Computed values

LAK on r2SCAN geometries run on amorphous In-Ga-Zn oxide (In:Ga:Zn = 2:1:1), In atom (neighbours O at 2.01, 2.07, 2.12, 2.25 and 2.29 Å; nearest metal Zn at 3.10 Å; 1.98 Å from the defect) at an O vacancy (charge +1; the missing O was bonded to 3 In and 1 Ga; nearest metals In at 1.9 Å, In at 2.0 Å, Ga at 2.4 Å, In at 2.8 Å and Zn at 3.3 Å) (remark: a learned potential made the glass; it may ionize in a larger cell; this form is never the stable one in HSE06) finished: l = 0 component of the spin population in the atom's PAW augmentation sphere = 0.007 electrons, np↑ − np↓ within the atomic PAW sphere = 0.012 electrons, local d spin magnetization in the PAW sphere = 0.008 electrons
r2SCAN+rVV10 run on bare Cu(111), HfCl4 adsorbed on a full inhibitor layer of 1,3-dimethylimidazol-2-ylidene (bound by IMe → C5H7N2* + ½ H2; 3.4 per nm²), 1.48 nm² cell (remark: the adsorbed precursor has a lower state, perhaps behind a barrier) finished: closest approach of the molecule's Hf to any inhibitor C atom = 2.62 Å, precursor Hf height above the top non-hydrogen atom of the undisturbed layer = 1.8 Å, sum of the Bader net atomic charges over the adsorbed molecule = -0.18 e
PBEsol ΔSCF on r2SCAN+rVV10 geometries run on pristine RuAl(110), C atom (bonded to 3 H and C; 3.3 Å above the adsorbate-free surface's top heavy atom; one of 3 alike) of intact adsorbed Si(OEt)4, adsorbate coverage of 1.00 per nm² (remark: its lab check passed, but had no case like this; at best metastable, as a reacted form is lower) finished: Fermi-referenced C 1s XPS binding energy calibrated to a single measured peak = 284.73 eV
PBEsol at r2SCAN's lattice run on InGaZnO4 (P2/m), O_i-Si_Ga pair, Ga and Zn ordered in rows, charge +1, C1 but nearly Cs symmetry, local vibrational mode: the 2nd highest of 4, mainly a stretch of O-Si (remark: its lab check passed, but had no case like this) finished: harmonic vibrational frequency = 770 cm^-1
vdW-DF2 run on Hf(OEt)4 adsorbed on Ru(0001), with a quarter layer of O in hcp hollows (2×2), coverage 0.57 per nm², intact finished: shortest bond from adsorbate Hf to surface O = 2.21 Å
LAK on r2SCAN geometries run on amorphous Ga-Zn mixed oxide with a molar Ga-to-Zn ratio of 1:2, O atom (neighbours Ga at 1.83 Å (which has 4 O), Zn at 1.87 Å (3 O), Zn at 1.97 Å (4 O); 2.94 Å from the defect) at an O vacancy (charge +1; the missing O was bonded to 1 Ga and 2 Zn; nearest metals Zn at 1.6 Å, Ga at 1.8 Å, Zn at 2.4 Å, Ga at 3.2 Å and Zn at 3.4 Å) (remark: a learned potential made the glass; this form is never the stable one in HSE06) finished: l = 0 component of the spin population in the atom's PAW augmentation sphere = 0.003 electrons, np↑ − np↓ within the atomic PAW sphere = 0.075 electrons
a mean-field microkinetic model on optB88-vdW//rev-vdW-DF2 (worse than guessing on published processes) run on IrSi thermal ALD (surface: Si-terminated IrSi(011), axes: b < a < c, pulse 1: Ir(acac)(CO)2, pulse 2: SiH4), doses: 10 Pa for 2 s then 100 Pa for 10 s, with 5 s purges, acac: acetylacetonate (remark: this model missed its lab check; growth from the precursor alone may be false; the precursor already loosens a ligand as it lands; the model has no sink for the precursor's carbon, so any that stays limits growth; saturation is unsure, as dense layers rebuild the surface; no growth of IrSi, with solid SiO2 favoured; that may be false, as this functional puts deposition too far uphill; not yet steady) finished: net Ir deposition per ALD cycle at 100 °C = 0.00 atoms/nm², net Si deposition per ALD cycle at 100 °C = 0.00 atoms/nm²
ωB97M-V/SMD//B3LYP-D4 run on Zr–O bond cleavage in Zr(OH)3-OZr(OH)3 (ZrO2 cluster model) by HF2⁻ and NH4⁺ in aqueous solution, 3 extra explicit H2O, [preassociated etchant] = 1 M, via initial coordination of the entering group to the metal (remark: this method missed its lab check; the change with temperature is unreliable; rough, as its top isn't a saddle; the metal has fewer neighbors than in many solids, so may react far more easily than its film; the metal may hold too few waters; ωB97M-V's barriers on metals are below measured ones; forms with a further bridge, which can be much lower, were left out) finished: ΔG‡ at 80 °C (maximum rise in G from the reactants or any prior minimum) = 53.4 kJ mol⁻¹, base-10 logarithm of the per-bond Eyring rate in s⁻¹ at 80 °C and a pre-associated etchant concentration of 1 mol L⁻¹ = 5.0
r2SCAN+rVV10 run on slab model of the orthorhombic Pca21 Hf0.5Zr0.5O2 (010) surface (free-standing, 5 cation layers), clean slab, c as the polar axis, Hf layers alternating with Zr layers (remark: not checked against measurements) finished: average bond length in cation layer 1 from the surface with the higher vacuum level = 2.055 Å, average bond length in cation layer 2 from the surface with the higher vacuum level = 2.154 Å, average bond length in cation layer 3 from the surface with the higher vacuum level = 2.145 Å, average bond length in cation layer 4 from the surface with the higher vacuum level = 2.138 Å, average bond length in cation layer 5 from the surface with the higher vacuum level = 2.080 Å
PBEsol ΔSCF on r2SCAN+rVV10 geometries run on amorphous SiO2 bearing 4.1 OH groups per square nanometer, Hf atom (bonded to 4 N, and to O of the surface) of intact adsorbed Hf(NEtMe)4, adsorbate coverage of 0.69 per nm² (remark: its lab check passed, but had no case like this; one small patch, and a learned potential made the glass; the surface is metastable, as it has a lower form; its calibration, in a metal, may not carry over; at best metastable, as a reacted form is lower; less sure for a transition metal in a compound) finished: EB(Hf 4f7/2) (adsorbate-free surface E_vac = 0, calibrated to one experimental line) = 20.47 eV
optB88-vdW//rev-vdW-DF2 run on reaction H2O* + O* → 2 OH* on Ni-terminated δ-Ni2Si(100) (axes b < a < c) (remark: not checked against measurements) finished: reaction energy at infinite separation of the adsorbed species = -0.38 eV
r2SCAN run on antipolar orthorhombic Pbca ZrO2 with cation fractions of 12.5% scandium and 12.5% tantalum, stress-free, Zr24Sc4Ta4O64 SQS supercell, one configuration (remark: not checked against measurements) finished: shortest pseudocubic lattice parameter = 5.012 Å, bpc (apc ≤ bpc ≤ cpc) = 5.072 Å, largest of the three pseudocubic cell lengths = 5.237 Å